First-principles data

We ran DFT-HSE06 on a neutral Ga interstitial in InGa2PAs2 [P3m1] (36-atom cell, from the pure elements) (remark: doubtful) and found that its defect formation energy is 2.74 eV.
When a neutral Mg vacancy (V_Mg) (6-fold site) in BaMg2 [P6_3/mmc, #194] (36-atom cell, Ba-rich) is calculated with DFT-HSE06 (remark: doubtful: it includes the strain energy of another functional's geometry), the defect formation energy is 0.94 eV.
When a neutral Cu-on-Se antisite defect (Cu_Se) in SrScCuSeTe2 [Cmcm, #63] (36-atom cell, from the pure elements) is calculated with DFT-PBEsol (remark: doubtful), the defect formation energy is 3.81 eV.
We ran PET-OMat-S (machine-learned potential) on a neutral Hf vacancy (V_Hf) in MgHfNi4 [F-43m, #216] (24-atom cell, from the pure elements) and found that its defect formation energy is 3.02 eV.
We ran DFT-r2SCAN on a neutral In vacancy (V_In) in Mg3Pd4In2 [P-3m1, #164] (36-atom cell, from the pure elements) and found that its defect formation energy is 2.25 eV.
We ran DFT-r2SCAN on a neutral As vacancy (site 2 of 2) in Al2AsSb [P3m1] (32-atom cell, from the pure elements) and found that its defect formation energy is 4.37 eV.
When a neutral Sb-on-Zn antisite in SrZnSb2 [P4/nmm] (32-atom cell, from the pure elements) is calculated with DFT-PBEsol, the defect formation energy is 1.99 eV.
We ran optB88-vdW on a neutral Ir interstitial in IrAl5 [I4/mcm] (48-atom cell, Al-rich) (remark: doubtful: it includes the strain energy of another functional's geometry) and found that its defect formation energy is 1.81 eV.
We ran DFT-PBEsol on a neutral Cs vacancy (V_Cs) in CsCrSe2 [R-3m, #166] (52-atom cell, from the pure elements) and found that its defect formation energy is 1.36 eV.
We ran DFT-PBEsol on a neutral Cu vacancy (V_Cu) (14-fold site) in CaCu6As2 [P4/mmm, #123] (36-atom cell, from the pure elements) and found that its defect formation energy is 1.17 eV.
When a neutral Au vacancy (V_Au) (next to 3 P) in ordered SrAuP0.5As0.5 [P-6m2, #187] (24-atom cell, from the pure elements) is calculated with DFT-HSE06 (remark: doubtful: it includes the strain energy of another functional's geometry), the defect formation energy is 0.72 eV.
We ran DFT-PBEsol on a neutral Te vacancy (site 1 of 4) in Cd4ZnSeTe4 [Cm] (30-atom cell, from the pure elements) and found that its defect formation energy is 2.45 eV.
When a neutral Hf vacancy (V_Hf) (12-fold site) in Hf3Ni4Si4 [Immm, #71] (33-atom cell, from the pure elements) is calculated with DFT (LDA) (remark: doubtful: it includes the strain energy of another functional's geometry), the defect formation energy is 4.49 eV.
We ran DFT-PBEsol on a neutral S vacancy (V_S) (next to 2 Ti and 1 Zr) in a sheet of Zr2TiS6 (27-atom cell, from the pure elements) and found that its defect formation energy is 1.89 eV.
When a neutral Ag vacancy (V_Ag) (site 4 of 7) in PtPdAg14 [Amm2, #38] (32-atom cell, from the pure elements) is calculated with PET-MAD-S 1.6 (machine-learned potential), the defect formation energy is 0.87 eV.
When a neutral Ga-on-Au antisite defect (Ga_Au) in TiAuZnGa [Pmmm, #47] (32-atom cell, from the pure elements) is calculated with r2SCAN+SOC, the defect formation energy is -0.25 eV.
We ran DFT-r2SCAN on a neutral S-on-Te antisite defect (S_Te) (site 1 of 5) in Zn6STe5 [Pm, #6] (24-atom cell, from the pure elements) and found that its defect formation energy is -0.48 eV.
We ran DFT-r2SCAN on a neutral Y vacancy (V_Y) in LaYNiCu [Amm2, #38] (24-atom cell, from the pure elements) and found that its defect formation energy is 2.39 eV.
When the neutral Cd self-interstitial (Cd_i) in CdZn2Se3 [I-4m2, #119] (30-atom cell, from the pure elements) is calculated with DFT-r2SCAN, the defect formation energy is 2.90 eV.
When neutral Kr in an interstitial position (Kr_i) in BeZnTe2 [Pmc2_1, #26] (32-atom cell, from the pure elements) is calculated with DFT-PBEsol, the defect formation energy is 3.66 eV.
When a neutral Pt vacancy (V_Pt) in ordered PtGe0.5Sn0.5 [Pmmn, #59] (32-atom cell, from the pure elements) is calculated with PET-OMat-S (machine-learned potential), the defect formation energy is 1.17 eV.
We ran DFT-HSE06 on a neutral Pd vacancy (V_Pd) (4-fold site) in PdAgO2 [P2/m, #10] (24-atom cell, from the pure elements) (remark: doubtful: it includes the strain energy of another functional's geometry) and found that its defect formation energy is 4.24 eV.
When a neutral Ga vacancy (V_Ga) (6-fold site) in Y3Cu2Ga9 [C2/m, #12] (28-atom cell, from the pure elements) is calculated with BEEF-vdW (remark: doubtful: it includes the strain energy of another functional's geometry), the defect formation energy is 0.56 eV.
We ran DFT-HSE06 on a neutral As vacancy (V_As) (next to 3 Ga and 1 In) in ordered In0.5Ga1.5NAs [P3m1, #156] (32-atom cell, from the pure elements) (remark: doubtful: it includes the strain energy of another functional's geometry) and found that its defect formation energy is 0.56 eV.